DFT results

formula; space group; system; theory; remark; result
Bi3SbSe3Te3; -; atomically thin sheet; revPBE; doubtful; electron affinity χ 4.53 eV
TiSi5C6; P3m1; B dopant on a C site (BC) (site 1 of 6), 5.56% B; r²SCAN; -; "M_tot per cell 1 μB; maximum spin magnetic moment on a single atom 0.252 μB"